Calculated properties

optPBE-vdW predicts that a (101̄0)-oriented surface of TiPd₂In intermetallic (space group P6₃/mmc) (film 3.8 angstroms in thickness) has a calculated E_gap of 0.00 eV.
HSE12 predicts that CaAu₄Cd₂ intermetallic (space group I4/mmm) has a calculated E_gap of 0.00 eV.
N12-SX predicts that a (001)-oriented surface of magnesium vanadium oxide Mg₄VO₅ (space group I4/m) (film 4.2 angstroms in thickness) (remark: not the ground state) has a calculated E_gap of 1.27 eV.
HISS+SOC gives Al5As3Sb2 (space group R3m) a calculated E_gap of 1.42 eV.
HSE06 hybrid DFT gives a (101̄1)-oriented surface of MoNi₂ intermetallic (space group P6/mmm) (film 10.2 angstroms in thickness) a calculated E_gap of 0.00 eV.
HISS predicts that a (110)-oriented surface of Mn₂CoZn intermetallic (space group P4mm) (film 6.0 angstroms in thickness) has a calculated E_gap of 0.00 eV.
HISS gives a (010)-oriented surface of lanthanum copper fluoride LaCu₂F₆ (space group C2/m) (film 6.1 angstroms in thickness) a calculated E_gap of 0.25 eV.
r2SCAN+D3(BJ) gives MgCuAgI4 (space group I-4) a calculated E_gap of 2.36 eV.
r2SCAN meta-GGA gives a (100)-oriented surface of gold bismuth sulfide Au₅BiS₄ (space group P1̄) (film 12.1 angstroms in thickness) a calculated E_gap of 0.65 eV.
HSEsol predicts that a (100) film of SrZnAsF (about 8 Å thick, with P for the outermost As) has a calculated E_gap of 1.81 eV.
HSE06 hybrid DFT gives the (010) surface of Ge4S2SeTe (space group P21/m) (3.9 Å film) a calculated E_gap of 1.34 eV.
DD-r2SCANH gives the scandium gallium fluoride ScGa₂F₉ (space group P3̄m1) a calculated E_gap of 12.03 eV.
DFT-LDA predicts that a (001)-oriented surface of yttrium scandium telluride YSc₂Te₄ (space group C2/m) (film 19.2 angstroms in thickness) has a calculated E_gap of 0.00 eV.
PBEsol+DMFT predicts that MnAg₄Pt₄ intermetallic (space group Cm) has a calculated E_gap of 0.00 eV.
HSE12s gives a (100)-oriented surface of Y₂HfGa₂ intermetallic (space group P4/mbm) (film 7.3 angstroms in thickness) a calculated E_gap of 0.00 eV.
DFT (PBEsol) predicts that a monoclinic HfO₂(100) slab (film 15.1 angstroms in thickness) has a calculated E_gap of 3.64 eV. In experiments on bulk HfO2 (monoclinic, P21/c), the band gap is 5.8 eV.
DFT (PBEsol) gives YPdBC (space group P4/nmm) a calculated E_gap of 0.00 eV.
HISS gives Ba₈Pt₃Pd₂ intermetallic (space group C2/m) a calculated E_gap of 0.00 eV.
HSE06 hybrid DFT gives Ti6GaC (space group R-3) a calculated E_gap of 0.00 eV.
HSE06 hybrid DFT gives a (010)-oriented surface of cesium palladium sulfide Cs₂PdS₂ (space group Cmc2₁) (film 12.5 angstroms in thickness) a calculated E_gap of 1.66 eV.
DFT (PBEsol) predicts that a (100)-oriented surface of iron oxide Fe₅O₈ (space group C2/m) (film 9.5 angstroms in thickness) has a calculated E_gap of 0.00 eV.
HISS predicts that the hafnium zirconium bismuth arsenide Hf₃ZrBi₂As₂ (space group P3m1) has a calculated E_gap of 0.00 eV.
HSE06 hybrid DFT gives a (001)-oriented slab of yttrium aluminum selenide Y₃AlSe₂ (thickness t ≈ 13 Å (ordered-cell indices)) a calculated E_gap of 0.00 eV.
MS-B86bl gives CsKSiH₆ (space group F4̄3m) a calculated E_gap of 2.94 eV.